amorphous Al2O3 (7.2 OH/nm²) after the reaction O-H* + Ru(PhEt)(Et-chd) → O-Ru(PhEt)(Et-chd·H)*, reaction Ru(PhEt)(Et-chd·H)* + H2 → RuH(PhEt)(Et-chd·H)* + H* (with that H on an atom that held the fragment), 1.11 nm² periodic slab, gas held at 10 Pa / transition-state theory on r2SCAN+rVV10 (remark: not checked against measurements; a lower path may exist; one patch of a glass that a learned potential made; the adsorbed and transition states count from slightly different forms of the surface; the reference surface relaxed to a lower form; the slab has a lower form; the surface rearranged as it relaxed; with estimated vibrations) / log10 of the attempt frequency for reaction from the adsorbed state in s⁻¹ at 250 °C: 11.7 / log10 k_fwd (k_fwd in s⁻¹, adsorbed reactant) at 250 °C: 3.3
α-cristobalite SiO2(101) with 4.9 single silanols per nm², reaction aniline → NHPh* + H* (by N-H scission, opening one of the surface's Si-O bonds), 1.63 nm² cell, gas at 10 Pa / transition-state theory on r2SCAN+rVV10 (remark: this method missed its lab check on sticking probabilities; with estimated vibrations) / log10 of the attempt frequency for reaction from the adsorbed state in s⁻¹ at 250 °C: 11.7 / log10 k_fwd (k_fwd in s⁻¹, adsorbed reactant) at 250 °C: -7.2
Mo (110), bare, reaction [C4H10O3P]* + Mo(PhEt)2 → [C4H10O3P]Mo(PhEt)* + PhEt (Mo(PhEt)2 = bis(ethylbenzene)molybdenum) at a full inhibitor layer of butylphosphonic acid (bound by BuPO3H2 → PC4H10O3* + ½ H2; 5.9 per nm²), less one molecule per cell,, 1.54 nm² periodic slab, gas held at 10 Pa / transition-state theory on r2SCAN+rVV10 (remark: not checked against measurements; from a constrained structure, not a true saddle; its electronic state is in doubt; the reference layer relaxed to a lower form; with estimated vibrations) / log10 of the attempt frequency for reaction from the adsorbed state in s⁻¹ at 250 °C: 12.5 / log10 k_fwd (k_fwd in s⁻¹, adsorbed reactant) at 250 °C: -37.2
a-Si3N4 (F: 4.3 nm⁻², NH: 4.3 nm⁻²), reaction Mo(CO)6 → MoC6O6* (in which the surface's Si-N bond parts), 1.16 nm² periodic slab, gas held at 10 Pa / transition-state theory on r2SCAN+rVV10 (remark: this method missed its lab check on sticking probabilities; its edge-sharing tetrahedra may be unusually reactive; one patch of a glass that a learned potential made; the slab has a lower form; with estimated vibrations) / log10 of the attempt frequency for reaction from the adsorbed state in s⁻¹ at 250 °C: 13.1 / log10 k_fwd (k_fwd in s⁻¹, adsorbed reactant) at 250 °C: -6.5
W (110), bare, reaction SiMe3(NHSiMe3) → Si2C5H16N* + CH3* (SiMe3(NHSiMe3) = hexamethyldisilazane), 1.13 nm² periodic slab, gas held at 10 Pa / transition-state theory on r2SCAN+rVV10 (remark: this method missed its lab check on sticking probabilities; with estimated vibrations) / log10 of the attempt frequency for reaction from the adsorbed state in s⁻¹ at 250 °C: 12.1 / log10 k_fwd (k_fwd in s⁻¹, adsorbed reactant) at 250 °C: 8.0